Computed values

| Formula | System | Theory | Remark | Result |
|---|---|---|---|---|
| amorphous SiO2 surface bearing 4.1 OH groups per nm² | reaction [C4H7O2]* + Ru(EtCp)2 → EtCp* + [C4H7O2]Ru(EtCp) (Ru(EtCp)2 = bis(ethylcyclopentadienyl)ruthenium) at a full inhibitor layer of butanoic acid (bound by nPrCOOH + OH* → C4H7O2* + H2O; 3.4 per nm²), less one molecule per cell,, 1.45 nm² supercell, gas pressure 10 Pa | transition-state theory on optB88-vdW//r2SCAN+rVV10 | not checked against measurements; from a constrained structure, not a true saddle; one patch of a glass that a learned potential made; the slab has a lower form; with estimated vibrations | log10 of the rate constant from the adsorbed state in s⁻¹ at 250 °C -25.7 |
| bare W(110) | reaction HfCp(NMe2)3 → Hf(C5H5)(NMe2)2* + NMe2* (HfCp(NMe2)3 = (cyclopentadienyl)tris(dimethylamido)hafnium) at a full inhibitor layer of (dimethylamino)trimethylsilane (bound by SiMe3(NMe2) → SiC5H14N* + ½ H2; 2.0 per nm²), 1.48 nm² cell, gas at 10 Pa | transition-state theory on rev-vdW-DF2//r2SCAN+rVV10 | not checked against measurements; from a constrained structure, not a true saddle; the inhibitors move aside, over an unknown barrier; with estimated vibrations | log10 of the rate constant from the adsorbed state in s⁻¹ at 250 °C -19.5 |
| amorphous HfO2 surface bearing 6.7 OH groups per nm² | reaction HfCl4 → HfCl3* + Cl* at a full inhibitor layer of butylphosphonic acid (bound by BuPO3H2 + OH* → PC4H10O3* + H2O; 3.3 per nm²), 1.19 nm² supercell, gas pressure 10 Pa | transition-state theory on rev-vdW-DF2//r2SCAN+rVV10 | not checked against measurements; a lower path may exist; from a constrained structure, not a true saddle; one patch of a glass that a learned potential made; the top may be a constrained point on the way into the layer; with estimated vibrations | log10 of the rate constant from the adsorbed state in s⁻¹ at 250 °C 5.0 |
| amorphous Al2O3 surface bearing 7.2 OH groups per nm² | reaction O-[C4H12NSi]* + MoOF4 → O-MoOF3* + [C4H12NSi]F at a full inhibitor layer of bis(dimethylamino)dimethylsilane (bound by SiMe2(NMe2)2 + H* → SiC4H12N* + C2H7N; 1.8 per nm²), 1.11 nm² supercell, gas pressure 10 Pa | transition-state theory on HSE06-D3(BJ)//r2SCAN+rVV10 | not checked against measurements; from a constrained structure, not a true saddle; one patch of a glass that a learned potential made; other bonds change too; the slab has a lower form; with estimated vibrations | log10 of the rate constant from the adsorbed state in s⁻¹ at 400 °C -0.9 |
| β-Si3N4(0001) surface terminated with 6.0 OH nm⁻² and 6.0 NH nm⁻² | reaction O-H* + HfCp2Me2 → O-Hf(C5H5)Me2* + CpH (HfCp2Me2 = bis(cyclopentadienyl)dimethylhafnium), 1.50 nm² supercell, gas pressure 10 Pa | transition-state theory on HSE06-D3(BJ)//r2SCAN+rVV10 | r2SCAN+rVV10 missed its lab check on sticking probabilities; the slab has a lower form; with estimated vibrations | log10 of the rate constant from the adsorbed state in s⁻¹ at 250 °C -4.7 |
| pristine Ru(0001) | reaction Ru(tmm)(CO)3 → C7H5O3Ru* + H* (by C-H scission; Ru(tmm)(CO)3 = tricarbonyl(trimethylenemethane)ruthenium) at a full inhibitor layer of iodoethane (bound by EtI → C2H4* + I* + ½ H2; 2.5 per nm²), 1.57 nm² supercell, gas pressure 10 Pa | transition-state theory on rev-vdW-DF2//r2SCAN+rVV10 | not checked against measurements; an unconfirmed saddle; with estimated vibrations | log10 of the rate constant from the adsorbed state in s⁻¹ at 250 °C 1.0 |